GFN1-xTB (tight binding) predicts that Pd6Si (space group #123) (pressurized to 2 GPa) has an atomic volume of 15.8 Å3/atom.